Computed values

Within r²SCAN + harmonic transition-state theory, an additional H atom in a-Ru80P20 (mean over cells, no tunneling) (remark: this method missed its lab check on diffusion barriers; for H in metallic glasses such barriers are mostly above the measured ones; a learned potential made the glass; may be off by several orders of magnitude) is found to have a log10 of the diffusivity in m²/s (25 °C) of -18.4, a log10 of the diffusivity in m²/s (100 °C) of -16.0 and a log10 of the diffusivity in m²/s (400 °C) of -11.8.
Interstitial chlorine diffusion in TaSi2 (tantalum disilicide) (space group P6_222, #180) (in the fastest direction, within the (001) plane) was studied in RPBE + harmonic transition-state theory on rescaled r²SCAN geometries and vibrations (remark: not checked against measurements; one saddle of the network is mostly a move of host atoms, with an assumed prefactor; most of the impurity would be trapped at vacancies, so a measured diffusivity would be lower), where its log10 of the diffusivity in m²/s (100 °C) equals -17.7, its log10 of the diffusivity in m²/s (400 °C) equals -12.8, its log10 of the diffusivity in m²/s (800 °C) equals -10.6, its activation energy of diffusion (Arrhenius slope at 400 °C) equals 0.81 eV and its log10 of the diffusion prefactor D0 in m²/s (400 °C) equals -6.8.
Within r²SCAN + harmonic transition-state theory, an additional C atom in a-Ru37Ta37N26 (mean over cells, no tunneling) (remark: not checked against measurements; an unconverged hop may be higher; a cell of the glass isn't fully settled; the settled glass's own saddles weren't calculated, which makes the barrier unsure; for H in metallic glasses such barriers are mostly above the measured ones; a learned potential made the glass; may be off by several orders of magnitude) is found to have a log10 of the diffusivity in m²/s (25 °C) of -41.7, a log10 of the diffusivity in m²/s (100 °C) of -34.6 and a log10 of the diffusivity in m²/s (400 °C) of -22.0.
Interstitial boron diffusion in Ta (tantalum) (space group P4_2/mnm, #136) (in the fastest direction, within the (001) plane) was studied in RPBE + harmonic transition-state theory on rescaled r²SCAN geometries and vibrations (remark: the same calculation in r2SCAN missed its lab check on diffusivities), where its log10 of the diffusivity in m²/s (100 °C) equals -19.2, its log10 of the diffusivity in m²/s (400 °C) equals -13.1, its log10 of the diffusivity in m²/s (800 °C) equals -10.3, its activation energy of diffusion (Arrhenius slope at 400 °C) equals 1.00 eV and its log10 of the diffusion prefactor D0 in m²/s (400 °C) equals -5.6.
Interstitial iodine diffusion in TaN (tantalum nitride) (space group P-6m2, #187) (at rest I takes a site of N and pushes that atom out, in the fastest direction, within the (001) plane) was studied in r²SCAN+rVV10 + harmonic transition-state theory on rescaled r²SCAN geometries and vibrations (remark: not checked against measurements; the small cell strains the interstitial, raising its energy; the small cell strains the saddle, raising its energy; one saddle of the network is mostly a move of host atoms, with an assumed prefactor; a lower path may have been missed; most of the impurity would be trapped at vacancies, so a measured diffusivity would be lower), where its log10 of the diffusivity in m²/s (100 °C) equals -86.5, its log10 of the diffusivity in m²/s (400 °C) equals -51.0, its log10 of the diffusivity in m²/s (800 °C) equals -34.5, its activation energy of diffusion (Arrhenius slope at 400 °C) equals 5.90 eV and its log10 of the diffusion prefactor D0 in m²/s (400 °C) equals -6.8.
Within r²SCAN + harmonic transition-state theory, an additional C atom in a-Ti42Si8N50 (mean over cells, no tunneling) (remark: not checked against measurements; the glass itself settled at a saddle, which makes this unsure; a most stable site has a host atom moved to another place, and a lower one may have been missed; for H in metallic glasses such barriers are mostly above the measured ones; a learned potential made the glass; may be off by several orders of magnitude) is found to have a log10 of the diffusivity in m²/s (25 °C) of -66.4, a log10 of the diffusivity in m²/s (100 °C) of -54.4 and a log10 of the diffusivity in m²/s (400 °C) of -33.1.
Within PBEsol + harmonic transition-state theory on rescaled r²SCAN geometries and vibrations, He migration by the interstitial mechanism in Ti (space group P63/mmc) (in the slowest direction, within the (001) plane) (remark: not checked against measurements) is found to have a log10 of the diffusivity in m²/s (100 °C) of -10.0, a log10 of the diffusivity in m²/s (400 °C) of -8.1, a log10 of the diffusivity in m²/s (800 °C) of -7.3, an activation energy of diffusion (Arrhenius slope at 400 °C) of 0.30 eV and a log10 of the diffusion prefactor D0 in m²/s (400 °C) of -5.9.
an additional C atom in a-Ru70Ta30 (mean over cells, no tunneling) was studied in r²SCAN + harmonic transition-state theory (remark: not checked against measurements; for H in metallic glasses such barriers are mostly above the measured ones; a learned potential made the glass; may be off by several orders of magnitude), where its log10 of the diffusivity in m²/s (25 °C) equals -29.1, its log10 of the diffusivity in m²/s (100 °C) equals -24.6 and its log10 of the diffusivity in m²/s (400 °C) equals -16.6.
Within PBEsol + harmonic transition-state theory on rescaled r²SCAN geometries and vibrations, interstitial oxygen diffusion in W2C (ditungsten carbide) (space group P-31m, #162) (in the slowest direction, along [001]) (remark: not checked against measurements; most of the impurity would be trapped at vacancies, so a measured diffusivity would be lower) is found to have a log10 of the diffusivity in m²/s (100 °C) of -32.4, a log10 of the diffusivity in m²/s (400 °C) of -20.9, a log10 of the diffusivity in m²/s (800 °C) of -15.6, an activation energy of diffusion (Arrhenius slope at 400 °C) of 1.91 eV and a log10 of the diffusion prefactor D0 in m²/s (400 °C) of -6.6.
Interstitial nitrogen diffusion in Ti2AlC (space group P6_3/mmc, #194) (in the fastest direction, within the (001) plane) was studied in r²SCAN + harmonic transition-state theory (remark: not checked against measurements; most of the impurity would be trapped at vacancies, so a measured diffusivity would be lower; reaching this path from the most stable site may cost more), where its log10 of the diffusivity in m²/s (100 °C) equals -24.7, its log10 of the diffusivity in m²/s (400 °C) equals -16.2, its log10 of the diffusivity in m²/s (800 °C) equals -12.2, its activation energy of diffusion (Arrhenius slope at 400 °C) equals 1.42 eV and its log10 of the diffusion prefactor D0 in m²/s (400 °C) equals -5.5.
Within PBEsol + harmonic transition-state theory on rescaled r²SCAN geometries and vibrations, interstitial helium diffusion in TiAl3 (titanium trialuminide) (space group I4/mmm, #139) (in the slowest direction, along [001]) (remark: not checked against measurements; most of the impurity would be trapped at vacancies, so a measured diffusivity would be lower) is found to have a log10 of the diffusivity in m²/s (100 °C) of -16.8, a log10 of the diffusivity in m²/s (400 °C) of -11.5, a log10 of the diffusivity in m²/s (800 °C) of -9.1, an activation energy of diffusion (Arrhenius slope at 400 °C) of 0.88 eV and a log10 of the diffusion prefactor D0 in m²/s (400 °C) of -5.0.
Interstitial chlorine diffusion in Ti5Si3 (pentatitanium trisilicide) (space group P6_3/mcm, #193) (in the fastest direction, along [001]) was studied in RPBE + harmonic transition-state theory on rescaled r²SCAN geometries and vibrations (remark: not checked against measurements; one saddle of the network is mostly a move of host atoms, with an assumed prefactor), where its log10 of the diffusivity in m²/s (100 °C) equals -41.8, its log10 of the diffusivity in m²/s (400 °C) equals -26.1, its log10 of the diffusivity in m²/s (800 °C) equals -18.8, its activation energy of diffusion (Arrhenius slope at 400 °C) equals 2.62 eV and its log10 of the diffusion prefactor D0 in m²/s (400 °C) equals -6.5.
F migration by the interstitial mechanism in WSi2 (space group I4/mmm) (in the fastest direction, within the (001) plane) was studied in RPBE + harmonic transition-state theory on rescaled r²SCAN geometries and vibrations (remark: not checked against measurements; most of the impurity would be trapped at vacancies, so a measured diffusivity would be lower), where its log10 of the diffusivity in m²/s (100 °C) equals -10.1, its log10 of the diffusivity in m²/s (400 °C) equals -8.7, its log10 of the diffusivity in m²/s (800 °C) equals -8.0, its activation energy of diffusion (Arrhenius slope at 400 °C) equals 0.23 eV and its log10 of the diffusion prefactor D0 in m²/s (400 °C) equals -6.9.
Cl migration by the interstitial mechanism in V (space group Im-3m) was studied in PBEsol + harmonic transition-state theory on rescaled r²SCAN geometries and vibrations (remark: not checked against measurements; run without spin, though r2SCAN would give the crystal moments), where its log10 of the diffusivity in m²/s (100 °C) equals -16.4, its log10 of the diffusivity in m²/s (400 °C) equals -12.1, its log10 of the diffusivity in m²/s (800 °C) equals -10.1, its activation energy of diffusion (Arrhenius slope at 400 °C) equals 0.71 eV and its log10 of the diffusion prefactor D0 in m²/s (400 °C) equals -6.8.
Interstitial helium diffusion in VSi2 (vanadium disilicide) (space group P6_222, #180) (in the fastest direction, along [001]) was studied in PBEsol + harmonic transition-state theory on rescaled r²SCAN geometries and vibrations (remark: not checked against measurements; rough, as the barrier is comparable to kT; most of the impurity would be trapped at vacancies, so a measured diffusivity would be lower; reaching this path from the most stable site may cost more), where its log10 of the diffusivity in m²/s (100 °C) equals -7.9, its log10 of the diffusivity in m²/s (400 °C) equals -7.3, its log10 of the diffusivity in m²/s (800 °C) equals -7.0, its activation energy of diffusion (Arrhenius slope at 400 °C) equals 0.10 eV and its log10 of the diffusion prefactor D0 in m²/s (400 °C) equals -6.6.